First-principles data

Calculations on the cadmium aluminum tin arsenide CdAl₂SnAs₄ (I-4, #82) with diffusion Monte Carlo on cohesion (with LDA's fixed nodes) yield a DMC atomization energy per atom of 3.27 eV per atom.